Q: What does r2SCAN on HSE06 geometries give for Zn on Si's site in alpha-quartz SiO2 (P3221) (charge -1, spin 1/2, about C2 symmetry)?
A: The net spin on all the O atoms is 0.83 electrons, the net spin on all the Si atoms is 0.00 electrons and the net spin on all the Zn atoms is 0.17 electrons.

Task: estimate the PBEsol on HSE06 geometries result for a zirconium self-interstitial in m-ZrO$_2$ (q = +1, S = 1/2, approximately C1 symmetry).
Answer: net spin on all the O atoms 0.28 electrons and net spin on all the Zr atoms 0.72 electrons

Task: estimate the PBEsol on HSE06 geometries result for a vacancy of O in cubic Y2O3 (Ia-3) (charge +1, spin 1/2, about C1 symmetry).
Answer: net spin on all the O atoms 0.28 electrons and net spin on all the Y atoms 0.72 electrons

Q: What does DD-PBE0 on HSE06 geometries give for a vacancy of Si next to interstitial O in diamond cubic Si (Fd-3m) (charge -1, spin 1/2, about C2v symmetry)?
A: The net spin on all the O atoms is 0.02 electrons and the net spin on all the Si atoms is 0.98 electrons.

Task: estimate the r2SCAN on HSE06 geometries result for a titanium vacancy in rutile TiO$_2$ (P4$_2$/mnm) (q = -3, S = 1/2, approximately C1 symmetry) (remark: this charge is never the stable one).
Answer: net spin on all the O atoms 1.08 electrons and net spin on all the Ti atoms -0.08 electrons

Q: What does HSE give for ruthenium on the zinc site in zincite (ZnO) (+1 charge state, S = 5/2, near-C3v symmetry)?
A: The net spin on all the O atoms is 1.13 electrons, the net spin on all the Ru atoms is 3.79 electrons and the net spin on all the Zn atoms is 0.08 electrons.